We ran r2SCAN0 on BaPbSn2O6 in P4/mmm and found that its calculated band gap is 3.96 eV. We ran PBE on YPdIn in F-43m, no. 216 and found that its density is 6.892 g/cm³, its mean distance to the nearest neighbour is 2.895 Å, its lattice constant a is 6.686 Å and its mean distance from the In site to its 4 nearest neighbours is 2.895 Å.